Computed values

compound  symmetry  case  theory  remark  result
L21 CrCo$_{2}$Al  -  Mn incorporated on the Cr sublattice, substitution level 1/8  DFT-PBEsol  -  density of states within about 0.4 eV of the Fermi energy 0.857 states/eV per atom; spin polarization near the Fermi level 85.51 %; total spin moment per cell 25 μ_B; max. atomic spin moment m$_{s}$ 2.849 μ_B
Fe4Pt4NiPd3  P1  -  DFT-r2SCAN  -  density of states within about 0.4 eV of the Fermi energy 0.706 states/eV per atom; spin polarization near the Fermi level -55.04 %; max. atomic spin moment m$_{s}$ 3.364 μ_B
FeCo$_{3}$PtNi$_{3}$  No. 115  -  DFT-PBEsol  -  density of states within about 0.4 eV of the Fermi energy 1.083 states/eV per atom; spin polarization near the Fermi level -55.41 %; max. atomic spin moment m$_{s}$ 2.665 μ_B
Pd2Al3  C2/m  Ag substituting for Pd, under -1.5% of biaxial strain in the (11-20) plane, 1 in 12  revPBE  -  density of states within about 0.4 eV of the Fermi energy 0.243 states/eV per atom
WMo$_{2}$  No. 164  -  SCAN  -  density of states within about 0.4 eV of the Fermi energy 0.524 states/eV per atom
Fe7Ru  P-6m2  -  TPSS  doubtful  density of states within about 0.4 eV of the Fermi energy 1.248 states/eV per atom
NbMo$_{3}$Se$_{8}$  No. 44  -  GFN1-xTB (tight binding)  doubtful: the average over energy may be far from the value at the Fermi level itself, and can even change the other way  density of states within about 0.4 eV of the Fermi energy 0.319 states/eV per atom
PdTa$_{2}$S$_{3}$Se$_{3}$  No. 8  -  DFT (LDA)  -  density of states within about 0.4 eV of the Fermi energy 0.165 states/eV per atom